Calculated properties

## luzonite Ga3AlAs4, substitutional Se on the As site (SeAs), an ordered alloy
HSE results
remark: this method missed its lab check
highest stable charge state: 1 e
lower limit of the stable charge states: 0.00 e

## gas-phase reaction Ru(C2H5)Cp(CO)2 + Si(NH2)(OSiH3)3 → Ru(NHSi(OSiH3)3)Cp(CO)2 + C2H6, second reactant: a molecular model of an amino group on oxide; surface modeled: silicon oxynitride
PBE0-D3(BJ)//ωB97X-D3(BJ) results
remark: not checked against measurements
ΔH_r(T = 298 K): -4.2 kJ/mol

## amorphous gallium zinc oxide with an atomic Ga:Zn ratio of 1:5, O atom (of those within 4 Å) whose 1s level changes most at interstitial H (charge -1)
HSE06 on r2SCAN geometries results
remark: such values missed their lab check; a learned potential made the glass; some sites include a lasting rearrangement of the glass; most sites probably have a lower form
magnitude of the ¹⁷O quadrupole coupling constant C_Q (e²qQ/h), mean of 9 sites bonded to 4 Zn: 2.91 MHz

## non-crystalline Ga2O3, O atom (of those within 4 Å) whose 1s level changes most at an O vacancy (charge +2)
r²SCAN results
remark: such values missed their lab check; a learned potential made the glass; some sites aren't minima in HSE06; some sites include a lasting rearrangement of the glass
average absolute ¹⁷O quadrupole coupling constant C_Q for 39 sites: 5.58 MHz
min abs(C_Q) of ¹⁷O over 39 sites: 3.55 MHz
maximum magnitude of the ¹⁷O quadrupolar coupling constant C_Q over 39 sites: 7.66 MHz
SD (1σ) of abs(C_Q) for ¹⁷O over 39 sites: 1.08 MHz
magnitude of the ¹⁷O quadrupole coupling constant C_Q (e²qQ/h), mean of 34 sites bonded to 3 Ga: 5.75 MHz
magnitude of the ¹⁷O quadrupole coupling constant C_Q (e²qQ/h), mean of 3 sites bonded to 4 Ga: 3.85 MHz

## silicon (Si), interstitial Si neighboring a Ge substitutional (Si(i)–Ge(Si)), net spin 0 μB at charge +2 and 1 μB at charge +1
r²SCAN results
remark: one charge is never the lowest (negative U)
configuration-coordinate difference ΔQ between the q = +2 and q = +1 equilibrium geometries: 2.86 amu^½ Å
peak atomic displacement for the +2/+1 charge-state pair: 0.47 Å

## gas-phase dissociative ionization e⁻ + Mg(EtCp)F → MgF⁺ + EtCp + 2 e⁻
CCSD(T)//ωB97X-D3(BJ) results
remark: not checked against measurements
thermochemical reaction threshold ΔE(0 K): 11.33 eV

## solid C4H10BCl3O (SMILES CC[O+](CC)[B-](Cl)(Cl)Cl), molecular crystal, space group Pbcn, 8 formula units per primitive cell
rev-vdW-DF2 results
average B–Cl bond length: 1.845 Å
average B–O bond length: 1.552 Å
minimum intermolecular Cl–Cl distance: 3.42 Å
minimum intermolecular H–H distance: 2.23 Å
closest intermolecular Cl···H contact: 2.91 Å

## Al2O3/In-terminated InP(001), O atom (bonded to 2 Al at 1.76 Å and 1 In at 2.15 Å; 4.3 Å from the defect's centre; 1.3 Å into the amorphous Al2O3 from the interface) at an In dangling bond (backed by two P and one O) (charge 0; spin moment 1 μB; 0.4 Å into the InP from the interface) in a stack
PBEsol ΔSCF on HSE06 geometries results
remark: atoms' shifts narrowly missed their lab check; one small model of the interface
oxygen 1s chemical shift excluding final-state screening, referred to the average photoemission line inside the amorphous Al2O3 film without the defect: 0.31 eV
final-state contribution to the O 1s core-level shift relative to the mean line inside defect-free amorphous Al2O3: -0.59 eV

## aqueous Si-Si cleavage reaction between HF and the SiH(SiH3)2-SiH3 cluster model of silicon, 1 further explicit water, etchant at 1 mol/L, associative path
PBE0-D3(BJ)/SMD//B3LYP-D4 results
remark: this method missed its lab check
reactant-complex free energy at 25 °C, referenced to the free reactants: 23.7 kJ/mol
ΔG‡(TS1) vs. separated reactants (Si–F formation + H transfer, 25 °C): 160.3 kJ/mol
ΔG(separated reactants → intermediate adduct) at 25 °C: 148.6 kJ/mol
TS2 free energy referenced to the infinitely separated reactants (Si–Si bond rupture and H transfer, 25 °C): 163.9 kJ/mol
product-complex free energy at 25 °C, referenced to the free reactants: -15.9 kJ/mol

## Cr at the Cu(111)/TaN(0001) coincidence interface with N-terminated WC-type TaN, one solute atom per 0.66 nm², matched at 4:3 surface cells, rotated by 30°, TaN strained by -0.6% and -0.6%
GGA-PBEsol results
remark: not checked against measurements; an idealized interface, with no sites tried inside the TaN; the two sides sheared, so it depends on the coverage
ΔE_seg for the most stable segregation site, bulk Cu substitutional reference (negative = attractive): -1.56 eV

## bare amorphous Al2O3, surface Al atom (bonded to 2 O, and to F and C of the adsorbate; 0.1 Å above the adsorbate-free surface's top heavy atom) beside reacted CF2 (split into CF (on Al and O) and F (on Al)), coverage 0.90 per nm²
PBEsol ΔSCF on r2SCAN+rVV10 geometries results
remark: its lab check passed, but had no case like this; one small patch, and a learned potential made the glass; other products may be lower
Al 2p3/2 CLS relative to the substrate component: -0.48 eV

## cassiterite (tin dioxide), substitutional Co on the Sn site (CoSn), charge -1, spin 2, about D2h symmetry, nucleus: O with 3 Sn at 2.06 to 2.07 Å, 4.65 Å from the atom with the most spin, mean of 2 alike
r2SCAN on HSE06 geometries results
electric quadrupole interaction constant eQV_zz/h of O-17: 6.34 MHz
integrated spin magnetization in the atom's Voronoi volume: 0.010 electrons

## N2H4 on clean Pd(111), coverage 0.95 per nm², intact
r2SCAN+rVV10 results
slab deformation energy: 0.02 eV
distortion energy of the adsorbate, E_dist,ads: 0.16 eV
adsorbate-surface interaction energy E_int at the adsorbed geometry: -1.59 eV
nonlocal correlation contribution to the adsorption energy (dispersion): -0.27 eV
change in zero-point energy upon adsorption: 0.07 eV
highest adsorbate harmonic frequency: 3508 cm⁻¹

## Ge(100)-(2×1), with one F on each dimer atom, etch step (*Ge)2(*GeF)GeF + F(g) → (*Ge)2GeF2 + *GeF• (F• breaking the Ge-Ge dimer bond), 1.28 nm² cell
r2SCAN+rVV10 results
remark: not checked against measurements
reaction energy ΔE_r from the isolated reactants to the product: -3.74 eV

## an interstitial N2 molecule in amorphous In-Ga-Zn oxide (In:Ga:Zn = 4:1:1)
HISS results
remark: a learned potential made the glass; not checked against measurements; a lower hop is often missed; one hop doesn't show how mobile it is
σ of the lowest single-hop migration energy E_m of N2 over void-adjacent sites (q = 0): 0.65 eV

## Ni2Al3 (P-3m1), He bound to the Al vacancy, the lowest of the inequivalent Al sites
r2SCAN+rVV10 on rescaled r2SCAN geometries results
remark: not checked against measurements; a lower form may have been missed; includes the vacancy's move to another kind of site
log10 of the vacancy concentration per host atom required to trap 50% of the He at 100 °C: -3.2
log10 of the vacancy concentration per host atom required to trap 50% of the He at 400 °C: -2.5
log10 of the vacancy concentration per host atom required to trap 50% of the He at 800 °C: -2.2

## clean Cu(100), ordered monolayer of the thiol C6H5F9S (R-SH → RS* + ½ H2, R = 1H,1H,2H,2H-perfluorohexyl), 2.63 molecules per nm², 1 per cell
r2SCAN+rVV10 on rev-vdW-DF2 geometries results
remark: not checked against measurements; without the metal adatoms that real thiolates bind
energy change per molecule on reaction of the gas with the uncoated surface (negative if energy is released): -2.29 eV

## clean Ru(0001), ordered monolayer of the alkyne C12H5F17 (R-C≡CH → RCC* + ½ H2, R = 1H,1H,2H,2H-perfluorodecyl), 3.17 molecules per nm², 2 per cell
r2SCAN+rVV10 on rev-vdW-DF2 geometries results
remark: not checked against measurements
energy change per molecule on reaction of the gas with the uncoated surface (negative if energy is released): -3.63 eV
WF of the uncoated surface: 5.18 eV

## bilayer of GaSe-type Ga2SSe (Se-Ga-Ga-S from the bottom) on GaS in AbbA BccB stacking, sites lettered from the bottom, anions in capitals, strained to a common lattice
optB86b-vdW results
remark: not checked against measurements
valence band edge E_v relative to the vacuum above the top surface: -6.175 eV
conduction band edge with respect to the vacuum level above the slab: -4.356 eV

## amorphous Ta2O5 with 4.7 OH groups/nm², Al atom (in C4H10AlO; bonded to O and C, and to 2 O of the surface) of the adsorbed product of the step O-H* + AlMe2(OiPr) → O-AlMe(OiPr)* + CH4, coverage 0.79 per nm²
r2SCAN ΔSCF on r2SCAN+rVV10 geometries results
remark: not checked against measurements; one small patch, and a learned potential made the glass; the surface is metastable, as it has a lower form; the product may have lower forms
ΔE_b(Al 2p3/2) relative to the Al site with bonds to O and 2 C in an isolated Me2Al(OiPr) molecule: -1.23 eV
initial-state part of the Al 2p3/2 shift (relative to Al bonded to O and 2 C in gaseous AlMe2(OiPr)): -0.09 eV
core-hole screening contribution to the Al 2p3/2 shift relative to Al bonded to O and 2 C in gaseous dimethylaluminium isopropoxide: -1.14 eV

## post-reaction complex of the gas-phase protolysis PtF6 + (CH3)3CNH2 → Pt((CH3)3CNH)F5 + HF, triplet
ωB97M-V//ωB97X-D3(BJ) results
remark: not checked against measurements; strong spin-orbit coupling is left out
H − H(separated reactants) at 298 K: -308.5 kJ/mol

## aluminum nitride (AlN), substitutional Ga on the Al site neighboring substitutional B on the Al site (GaAl–BAl), charge 0, Cs symmetry
r²SCAN results
interatomic distance d_B–N from the defect B, averaged over 4 adjacent N atoms: 1.676 Å
total spin moment m_spin: 0 Bohr magnetons

## bare Si0.5Ge0.5(100), with buckled dimers (p(2×2)), Si atom (bonded to 3 H and N; one of 3 alike) of intact adsorbed trisilylamine, coverage 0.82 per nm²
r2SCAN ΔSCF on r2SCAN+rVV10 geometries results
remark: its lab check passed, but had no case like this; one random arrangement of the alloy; at best metastable, as a reacted form is lower
BE(Si 2p3/2) relative to E_vac of the surface prior to adsorption (single-line experimental calibration): 106.65 eV
Si 2p3/2 CLS relative to the substrate component: 2.44 eV
Si 2p3/2 BE shift from the substrate line (initial-state part only): 1.01 eV
final-state component of the Si 2p3/2 CLS (referenced to the substrate line): 1.43 eV

## Hhfac adsorbed on Ir(100), Hhfac: hexafluoroacetylacetone (enol)
detailed balance with unit sticking on optB88-vdW//rev-vdW-DF2 results
remark: the same calculation in rev-vdW-DF2 missed its lab check on binding energies
log10 k_des(200 °C) in s⁻¹: -6.0
log10 k_des(300 °C) in s⁻¹: -1.5
log10 k_des(400 °C) in s⁻¹: 1.6

## pristine GaN(10-10), surface Ga atom (bonded to 3 N, and to N of the adsorbate; level with the adsorbate-free surface's top heavy atom) beside reacted SiH3(NiPr2) (split into C6H16NSi (on Ga and N) and H (on Ga)), coverage 1.01 per nm²
r2SCAN ΔSCF on r2SCAN+rVV10 geometries results
remark: its lab check passed, but had no case like this; other products may be lower
Ga 2p3/2 CLS relative to the substrate component: 0.43 eV
Ga 2p3/2 BE shift from the substrate line (initial-state part only): 0.38 eV
final-state component of the Ga 2p3/2 CLS (referenced to the substrate line): 0.05 eV

## gaseous InMe3(NHMe2), name: (dimethylamine)trimethylindium
binary-encounter-Bethe (BEB) theory on G0W0 levels//ωB97X-D3(BJ) results
remark: not checked against measurements
total electron-impact ionization cross section at 10 eV: 0.527 Å²
total electron-impact ionization cross section at 12 eV: 1.47 Å²
total electron-impact ionization cross section at 15 eV: 3.94 Å²
total electron-impact ionization cross section at 20 eV: 9.10 Å²
total electron-impact ionization cross section at 30 eV: 16.6 Å²
total electron-impact ionization cross section at 50 eV: 22.7 Å²

## wurtzite beryllium oxide, substitutional La on the Be site (LaBe), charge +1, no free-carrier scattering, 1e20 defects/cm³, averaged over directions
PBEsol (partly with r2SCAN force constants) + T-matrix and Boltzmann transport results
remark: the same calculation in r2SCAN missed its lab check on dopants that give free carriers; the defect's scattering is probably a little low
phonon thermal conductivity at 300 K with mean free paths limited to 20 nm by boundary scattering: 39.4 W/(m·K)
phonon thermal conductivity at 300 K with mean free paths limited to 100 nm by boundary scattering: 75.8 W/(m·K)
phonon thermal conductivity at 300 K with mean free paths limited to 1000 nm by boundary scattering: 103 W/(m·K)

## the gas-phase dissociative ionization e⁻ + Zr(allyl)Cl3 → ZrCl3 + allyl⁺ + 2 e⁻
CCSD(T)//ωB97X-D3(BJ) results
remark: not checked against measurements
thermochemical reaction threshold ΔE(0 K): 10.87 eV

## baddeleyite-type hafnium oxide, substitutional Zr on the Hf site neighboring substitutional S on the O site (ZrHf–SO), charge +2, on the O site with 3 Hf at 2.04 to 2.14 Å, atom: S with 1 O at 1.71 Å, 1 Zr at 2.50 Å and 4 Hf at 2.51 to 3.34 Å, part of the defect
PBEsol ΔSCF on r2SCAN geometries results
remark: such values missed their lab check, which had only other elements
S 2p XPS chemical shift vs. S on the O site (q = 0): 2.96 eV

## O vacancy with added F near the interface of amorphous Al2O3 on monolayer MoS2, 1.5 Å into the amorphous Al2O3 from interface 1
r2SCAN+rVV10 results
remark: one site in one model; shallow levels aren't counted
q (stable for all E_F in the 1L-MoS2 gap): 1 e

## Ge–Si bond-breaking reaction in the etching of SiGe by aqueous OH⁻ with N(CH3)4⁺, modeled by the Ge(SiH3)2(OH)-SiH3 cluster, 3 further explicit waters, etchant at 1 mol/L, its parts already together, associative path
B3LYP-D4/C-PCM results
remark: this method missed its lab check; ωB97M-V's barriers for Ge and SiGe are far above those from measured etch rates
Gibbs free energy increase at 25 °C between the two points that define the ωB97M-V barrier: 91.0 kJ/mol

## reaction Rh(cyclo[CH2CH2CHCHCH2CHCHCH])(acac)* → Rh(acac)* + cyclo[CH2CH2CHCHCH2CHCHCH]* on Rh(100), acac: acetylacetonate
RPBE//rev-vdW-DF2 results
remark: this method puts whole depositions too far uphill
energy of reaction with all species adsorbed separately: -0.29 eV